| Crystal | Space group | Theory | Result | observed |
|---|---|---|---|---|
| orthorhombic arsenic pentoxide | - | r2SCAN | formation energy per atom -1.2 eV/atom | formation enthalpy -221.1 kcal/mol (298 K) |
| Ca3N2 | R-3c | diffusion Monte Carlo on cohesion (with LDA's fixed nodes, against r2SCAN+rVV10) | DMC correction to E_coh -0.33 eV/atom | - |